Crystal	Symmetry	Theory	Formation energy [eV/atom]
O6 Sn1 Zr2	P312	DFT (r2SCAN)	-2.96
B4 Ba1 C4 Sr1	P4/m	DFT (r2SCAN)	-0.32
Co1 K6 Se4	P63mc	r2SCAN+rVV10	-1.16
β-Ag2CdI4	I-4	DFT (r2SCAN)	-0.49